DFT results

the reaction SiHF2* → SiF2* + H* on Mo/Si-terminated tetragonal MoSi2(110) | harmonic transition-state theory on RPBE//rev-vdW-DF2 (remark: the saddle has no imaginary mode on a rigid slab; the saddle is mainly another motion than the bond's breaking) | log10 of the rate constant of the forward reaction in s⁻¹ at 200 °C 10.8 | log10 of the rate constant of the forward reaction in s⁻¹ at 300 °C 11.2 | log10 of the rate constant of the forward reaction in s⁻¹ at 400 °C 11.4 | log₁₀(k_−1/s⁻¹), reverse step, per site with θ = 1 for each reacting adsorbate, T = 300 °C 9.9
reaction Ir(hfac)(CO)2* → Ir(CF3C(O)CC(CF3)O)(CO)2* + H* on Ir(111) precovered with 1.2 hfac per nm², 1.61 nm² cell, hfac: hexafluoroacetylacetonate | harmonic transition-state theory on optB88-vdW//rev-vdW-DF2 (remark: the same calculation in rev-vdW-DF2 missed its lab check on clean surfaces' barriers; may be too fast, as any rise to the separated fragments isn't counted) | log10 of the rate constant of the forward reaction in s⁻¹ at 200 °C 3.2 | log10 of the rate constant of the forward reaction in s⁻¹ at 300 °C 4.9 | log10 of the rate constant of the forward reaction in s⁻¹ at 400 °C 6.0 | log10 of the reactive sticking coefficient at 300 °C, neglecting site blocking by the layer 0.0
the reaction Rh(hfac)(CO)2* → Rh(CF3C(O)CC(CF3)O)(CO)2* + H* on Rh(111) precovered with 0.6 hfac per nm², 1.57 nm² cell, hfac: hexafluoroacetylacetonate | harmonic transition-state theory on rev-vdW-DF2 (remark: this method missed its lab check on clean surfaces' barriers; may be too fast, as any rise to the separated fragments isn't counted) | log10 of the rate constant of the forward reaction in s⁻¹ at 200 °C 1.2 | log10 of the rate constant of the forward reaction in s⁻¹ at 300 °C 3.4 | log10 of the rate constant of the forward reaction in s⁻¹ at 400 °C 4.9 | log10 of the reactive sticking coefficient at 300 °C, neglecting site blocking by the layer 0.0
cleavage of Si3H8* into SiH3SiH2SiH2* and H* on the (100) face of Co/Si-terminated CoSi predosed with 3.2 Me-amd per square nanometre, 1.56 nm² cell, Me-amd: N,N'-dimethylacetamidinate | harmonic transition-state theory on rev-vdW-DF2 (remark: this method missed its lab check on clean surfaces' barriers; it may split as it lands; the layer has a lower arrangement that the search missed) | log10 of the rate constant of the forward reaction in s⁻¹ at 200 °C 8.0 | log10 of the rate constant of the forward reaction in s⁻¹ at 300 °C 8.9 | log10 of the rate constant of the forward reaction in s⁻¹ at 400 °C 9.4
reaction Al(CH3)3* → Al(CH3)2* + CH3* on Al/Co-terminated CoAl(110) precovered with 3.3 CH2CHCH2 per nm², surface cell area 0.91 nm² | harmonic transition-state theory on RPBE//rev-vdW-DF2 (remark: only an estimate, as no saddle converged; DFT didn't follow the whole path; the reactant is unbound in this method, so this means little) | log10 of the rate constant of the forward reaction in s⁻¹ at 200 °C 6.5 | log10 of the rate constant of the forward reaction in s⁻¹ at 300 °C 7.5 | log10 of the rate constant of the forward reaction in s⁻¹ at 400 °C 8.2
the reaction CH3CH(CH3)OH* → CH3C(CH3)OH* + H* on Mo(110) precovered with 1.7 C6H6 per nm², 1.75 nm² cell | harmonic transition-state theory on RPBE//rev-vdW-DF2 (remark: may be too fast, as any rise to the separated fragments isn't counted; the reactant is unbound in this method, so this means little) | log10 of the rate constant of the forward reaction in s⁻¹ at 200 °C 2.6 | log10 of the rate constant of the forward reaction in s⁻¹ at 300 °C 4.3 | log10 of the rate constant of the forward reaction in s⁻¹ at 400 °C 5.6
the reaction Pt(CH2CCH2)* → Pt* + CH2CCH2* on Pt(111) | harmonic transition-state theory on r²SCAN+rVV10//rev-vdW-DF2 (remark: the same calculation in rev-vdW-DF2 missed its lab check on barriers; the saddle has no imaginary mode on a rigid slab) | log10 of the rate constant of the forward reaction in s⁻¹ at 200 °C 6.1 | log10 of the rate constant of the forward reaction in s⁻¹ at 300 °C 7.3 | log10 of the rate constant of the forward reaction in s⁻¹ at 400 °C 8.1 | log₁₀(k_−1/s⁻¹), reverse step, per site with θ = 1 for each reacting adsorbate, T = 300 °C 8.6
the reaction cyclo[CCHCHCHCHCH]* → cyclo[CCCHCHCHCH]* + H* on Si-terminated Mo5Si3(110) | harmonic transition-state theory on RPBE//rev-vdW-DF2 | log10 of the rate constant of the forward reaction in s⁻¹ at 200 °C 2.6 | log10 of the rate constant of the forward reaction in s⁻¹ at 300 °C 4.3 | log10 of the rate constant of the forward reaction in s⁻¹ at 400 °C 5.5 | log₁₀(k_−1/s⁻¹), reverse step, per site with θ = 1 for each reacting adsorbate, T = 300 °C -0.1
reaction CuI* → Cu* + I* on Al/Cu-terminated η2-CuAl(001) (axes b < c < a) | harmonic transition-state theory on rev-vdW-DF2 (remark: this method missed its lab check on barriers; the saddle has no imaginary mode on a rigid slab) | log10 of the rate constant of the forward reaction in s⁻¹ at 200 °C 7.8 | log10 of the rate constant of the forward reaction in s⁻¹ at 300 °C 8.6 | log10 of the rate constant of the forward reaction in s⁻¹ at 400 °C 9.1 | log₁₀(k_−1/s⁻¹), reverse step, per site with θ = 1 for each reacting adsorbate, T = 300 °C 11.1 | base-10 logarithm of the reactive sticking coefficient at 300 °C 0.0
reaction HfHCp(NH)Cl* → HfH(NH)Cl* + (Cp)* on Hf/N-terminated HfN(100) | harmonic transition-state theory on RPBE//rev-vdW-DF2 (remark: a much lower path may exist) | log10 of the rate constant of the forward reaction in s⁻¹ at 200 °C -4.4 | log10 of the rate constant of the forward reaction in s⁻¹ at 300 °C -1.3 | log10 of the rate constant of the forward reaction in s⁻¹ at 400 °C 0.9 | log₁₀(k_−1/s⁻¹), reverse step, per site with θ = 1 for each reacting adsorbate, T = 300 °C 4.0
reaction Ru(Me-amd)2(CO)2* → Ru(Me-amd)2(CO)* + CO* on Ru/Si-terminated CsCl-type RuSi(110), Me-amd: N,N'-dimethylacetamidinate | harmonic transition-state theory on r²SCAN+rVV10//rev-vdW-DF2 (remark: the same calculation in rev-vdW-DF2 missed its lab check on barriers; the barrier may be too low, as DFT didn't follow the whole path) | log10 of the rate constant of the forward reaction in s⁻¹ at 200 °C 12.5 | log10 of the rate constant of the forward reaction in s⁻¹ at 300 °C 12.5 | log10 of the rate constant of the forward reaction in s⁻¹ at 400 °C 12.5 | log₁₀(k_−1/s⁻¹), reverse step, per site with θ = 1 for each reacting adsorbate, T = 300 °C -9.0 | base-10 logarithm of the reactive sticking coefficient at 300 °C 0.0
the reaction WCp2* + H* → W(Cp)* + CpH* on W(110) | harmonic transition-state theory on rev-vdW-DF2 (remark: this method missed its lab check on barriers; an adsorbate's ring lies on the surface, and has nearly left its metal; the saddle is only one stage's, and another may be higher; DFT didn't follow the whole path) | 200 °C forward rate constant per site at unit coverages, log10(k/s⁻¹) -9.7 | 300 °C forward rate constant per site at unit coverages, log10(k/s⁻¹) -5.8 | 400 °C forward rate constant per site at unit coverages, log10(k/s⁻¹) -3.0
the reaction NbI5* + H* → NbI4* + HI* on Si-terminated NbSi2(10-12) precovered with 9.8 H per nm², 1.53 nm² cell | harmonic transition-state theory on rev-vdW-DF2 (remark: this method missed its lab check on clean surfaces' barriers; the surface itself rearranges; the layer rearranges into a higher form than its reference, and a lower one may exist; the barrier may be too high, as the path starts above the reactants' lowest state; may be too fast, as any rise to the separated fragments isn't counted) | 200 °C forward rate constant per site at unit coverages, log10(k/s⁻¹) -5.5 | 300 °C forward rate constant per site at unit coverages, log10(k/s⁻¹) -2.1 | 400 °C forward rate constant per site at unit coverages, log10(k/s⁻¹) 0.2
the reaction Zr(N(CH3)2)(Cp)* → Zr(N(CH3)2)* + (Cp)* on Al-terminated D023-ZrAl3(110) | harmonic transition-state theory on RPBE//rev-vdW-DF2 | log10 of the rate constant of the forward reaction in s⁻¹ at 200 °C -4.2 | log10 of the rate constant of the forward reaction in s⁻¹ at 300 °C -0.9 | log10 of the rate constant of the forward reaction in s⁻¹ at 400 °C 1.4 | log₁₀(k_−1/s⁻¹), reverse step, per site with θ = 1 for each reacting adsorbate, T = 300 °C 7.4
reaction Ti(cyclo[CCHCHCHCH])(Cp)* → Ti(Cp)* + cyclo[CCHCHCHCH]* on Si/Ti-terminated Ti5Si3(0001) | harmonic transition-state theory on rev-vdW-DF2 (remark: this method missed its lab check on barriers; the program warned about an electronic state; an adsorbate's ring lies on the surface, and has nearly left its metal; the path may rise further; only an estimate, as no saddle converged) | log10 of the rate constant of the forward reaction in s⁻¹ at 200 °C 6.1 | log10 of the rate constant of the forward reaction in s⁻¹ at 300 °C 7.2 | log10 of the rate constant of the forward reaction in s⁻¹ at 400 °C 7.9
the reaction Ni(CH2CHCH2)(Cp)* → Ni(Cp)* + CH2CHCH2* on Al/Ni-terminated NiAl(110) precovered with 4.3 C2H5 per nm², 0.94 nm² cell | harmonic transition-state theory on r²SCAN+rVV10//rev-vdW-DF2 (remark: the same calculation in rev-vdW-DF2 missed its lab check on clean surfaces' barriers; the layer rearranges into a higher form than its reference, and a lower one may exist; DFT didn't follow the whole path; may be too fast, as any rise to the separated fragments isn't counted) | log10 of the rate constant of the forward reaction in s⁻¹ at 200 °C -5.0 | log10 of the rate constant of the forward reaction in s⁻¹ at 300 °C -2.0 | log10 of the rate constant of the forward reaction in s⁻¹ at 400 °C 0.1 | log10 of the reactive sticking coefficient at 300 °C, neglecting site blocking by the layer -13.4
decomposition of adsorbed SiH3N(CH3)2 to adsorbed SiH2N(CH3)2 and adsorbed H on silicon-terminated C54 TiSi2(111) with 10.3 preadsorbed chlorine atoms per square nanometer, surface cell area 1.36 nm² | harmonic transition-state theory on rev-vdW-DF2 (remark: this method missed its lab check on clean surfaces' barriers; the surface itself rearranges; the layer rearranges into a lower form than its reference; it may split as it lands; the layer has a lower arrangement that the search missed; counts from the reactant's rearranged layer; the top may be too high, as its layer is in a higher form than the reactant's; may include a further rebuilding of the surface; may be too fast, as any rise to the separated fragments isn't counted) | log10 of the rate constant of the forward reaction in s⁻¹ at 200 °C -2.4 | log10 of the rate constant of the forward reaction in s⁻¹ at 300 °C 0.3 | log10 of the rate constant of the forward reaction in s⁻¹ at 400 °C 2.1
the reaction SiH2* → SiH* + H* on Co/Si-terminated CoSi2(110) | harmonic transition-state theory on RPBE//rev-vdW-DF2 (remark: the saddle has no imaginary mode on a rigid slab) | log10 of the rate constant of the forward reaction in s⁻¹ at 200 °C 13.0 | log10 of the rate constant of the forward reaction in s⁻¹ at 300 °C 13.1 | log10 of the rate constant of the forward reaction in s⁻¹ at 400 °C 13.1 | log₁₀(k_−1/s⁻¹), reverse step, per site with θ = 1 for each reacting adsorbate, T = 300 °C 9.5
splitting of chemisorbed Al(C2H5)2Cl into adsorbed Al(C2H5)2 and a chlorine adatom on Al-terminated Ni2Al3(10-11) | harmonic transition-state theory on rev-vdW-DF2 (remark: this method missed its lab check on barriers) | log10 of the rate constant of the forward reaction in s⁻¹ at 200 °C 9.1 | log10 of the rate constant of the forward reaction in s⁻¹ at 300 °C 9.6 | log10 of the rate constant of the forward reaction in s⁻¹ at 400 °C 10.0 | log₁₀(k_−1/s⁻¹), reverse step, per site with θ = 1 for each reacting adsorbate, T = 300 °C 8.6 | base-10 logarithm of the reactive sticking coefficient at 300 °C 0.0
reaction Ru(Me-amd)2(CO)2* → Ru(CH3NC(CH3)NCH2)(Me-amd)(CO)2* + H* on Ru(0001) precovered with 15.7 Zn per nm², 1.59 nm² cell, Me-amd: N,N'-dimethylacetamidinate | harmonic transition-state theory on rev-vdW-DF2 (remark: this method missed its lab check on clean surfaces' barriers; may be too fast, as any rise to the separated fragments isn't counted) | log10 of the rate constant of the forward reaction in s⁻¹ at 200 °C 0.2 | log10 of the rate constant of the forward reaction in s⁻¹ at 300 °C 2.3 | log10 of the rate constant of the forward reaction in s⁻¹ at 400 °C 3.8 | base-10 logarithm of the reactive sticking coefficient at 300 °C -11.8
the reaction Al(CH3CH(CH2)CH3)* → Al* + CH3CH(CH2)CH3* on Al/Ru-terminated RuAl(110) | harmonic transition-state theory on r²SCAN+rVV10//rev-vdW-DF2 (remark: the same calculation in rev-vdW-DF2 missed its lab check on barriers; the slab's lower magnetic state isn't used) | log10 of the rate constant of the forward reaction in s⁻¹ at 200 °C 3.0 | log10 of the rate constant of the forward reaction in s⁻¹ at 300 °C 4.6 | log10 of the rate constant of the forward reaction in s⁻¹ at 400 °C 5.8 | log₁₀(k_−1/s⁻¹), reverse step, per site with θ = 1 for each reacting adsorbate, T = 300 °C 5.2
reaction Al(CH3CH(CH2)CH3)(hfac)* → Al(hfac)* + CH3CH(CH2)CH3* on Al/Cu-terminated θ-CuAl2(101), hfac: hexafluoroacetylacetonate | harmonic transition-state theory on r²SCAN+rVV10//rev-vdW-DF2 (remark: the same calculation in rev-vdW-DF2 missed its lab check on barriers) | log10 of the rate constant of the forward reaction in s⁻¹ at 200 °C 4.9 | log10 of the rate constant of the forward reaction in s⁻¹ at 300 °C 6.3 | log10 of the rate constant of the forward reaction in s⁻¹ at 400 °C 7.3 | log₁₀(k_−1/s⁻¹), reverse step, per site with θ = 1 for each reacting adsorbate, T = 300 °C 9.0
AlI3* dissociation to AlI2* and I* on the Al/Sc-terminated Al3Sc(111) surface at a preadsorbed Al coverage of 16.4 nm⁻², surface cell area 1.16 nm² | harmonic transition-state theory on r²SCAN+rVV10//rev-vdW-DF2 (remark: the same calculation in rev-vdW-DF2 missed its lab check on clean surfaces' barriers; the surface itself rearranges; the layer rearranges into a lower form than its reference; an adsorbed state may be short-lived; counts from the reactant's rearranged layer; may be too fast, as any rise to the separated fragments isn't counted) | log10 of the rate constant of the forward reaction in s⁻¹ at 200 °C 9.7 | log10 of the rate constant of the forward reaction in s⁻¹ at 300 °C 10.1 | log10 of the rate constant of the forward reaction in s⁻¹ at 400 °C 10.5
(CH3)2NNH2(a) → CH3N(CH2)NH2(a) + H(a) on the Ni(111) facet | harmonic transition-state theory on RPBE//rev-vdW-DF2 | log10 of the rate constant of the forward reaction in s⁻¹ at 200 °C 6.3 | log10 of the rate constant of the forward reaction in s⁻¹ at 300 °C 7.5 | log10 of the rate constant of the forward reaction in s⁻¹ at 400 °C 8.4 | log₁₀(k_−1/s⁻¹), reverse step, per site with θ = 1 for each reacting adsorbate, T = 300 °C 8.0 | base-10 logarithm of the reactive sticking coefficient at 300 °C -9.4
elementary reaction Si2H6* → SiH3SiH2* + H* on Si-terminated WSi2(112) (tetragonal phase) at a preadsorbed Si coverage of 14.5 nm⁻², surface cell area 1.24 nm² | harmonic transition-state theory on r²SCAN+rVV10//rev-vdW-DF2 (remark: the same calculation in rev-vdW-DF2 missed its lab check on clean surfaces' barriers; the surface itself rearranges; the layer rearranges into a lower form than its reference; an adsorbed state may be short-lived; the search may have missed a lower arrangement of the layer) | log10 of the rate constant of the forward reaction in s⁻¹ at 200 °C 8.0 | log10 of the rate constant of the forward reaction in s⁻¹ at 300 °C 8.6 | log10 of the rate constant of the forward reaction in s⁻¹ at 400 °C 9.1
the reaction Hf(CH3O)(MeCp)2(CH2)* → Hf(CH3O)(MeCp)2* + CH2* on Si-terminated HfSi(210) (axes b < c < a) | harmonic transition-state theory on r²SCAN+rVV10//rev-vdW-DF2 (remark: the same calculation in rev-vdW-DF2 missed its lab check on barriers) | log10 of the rate constant of the forward reaction in s⁻¹ at 200 °C 0.5 | log10 of the rate constant of the forward reaction in s⁻¹ at 300 °C 2.7 | log10 of the rate constant of the forward reaction in s⁻¹ at 400 °C 4.3 | log₁₀(k_−1/s⁻¹), reverse step, per site with θ = 1 for each reacting adsorbate, T = 300 °C 1.4
the reaction IrCl(CO)3* → Ir(CO)3* + Cl* on Si-terminated IrSi(011) (axes b < a < c) precovered with 7.6 CH3 per nm², 1.57 nm² cell | harmonic transition-state theory on rev-vdW-DF2 (remark: this method missed its lab check on clean surfaces' barriers; an adsorbed state may be short-lived; the saddle has no imaginary mode on a rigid slab; the surface itself rearranges; the layer rearranges into a higher form than its reference, and a lower one may exist; may be too fast, as any rise to the separated fragments isn't counted) | log10 of the rate constant of the forward reaction in s⁻¹ at 200 °C -0.6 | log10 of the rate constant of the forward reaction in s⁻¹ at 300 °C 1.0 | log10 of the rate constant of the forward reaction in s⁻¹ at 400 °C 2.1